Simulation summary

At the r2SCAN+rVV10 level, AgAu2GeTe4 [I-42m] shows a DOS(EF) of 0.50 per eV per atom.
At the DFT-r2SCAN level, CaCo5Si3 [Cmcm] shows a DOS(EF) of 0.43 per eV per atom.
At the DFT-r2SCAN level, Pr2Ni7 [R-3m] shows a DOS(EF) of 0.75 per eV per atom.
At the DFT-r2SCAN level, Sc2Pd8As [P4/mmm] shows a DOS(EF) of 0.21 per eV per atom.
According to DFT-r2SCAN, Y2PtCuGa4 [Amm2] has a DOS(EF) of 0.27 per eV per atom.
At the DFT-r2SCAN level, Ti2NiPdAu2Al2 [P-4m2] shows a DOS(EF) of 0.58 per eV per atom.
According to r2SCAN+rVV10, Ba2Sn3Bi4 [P-1] has a DOS(EF) of 0.48 per eV per atom.
According to DFT-r2SCAN, Ba3GaAlGe2 [Imm2] has a DOS(EF) of 0.35 per eV per atom.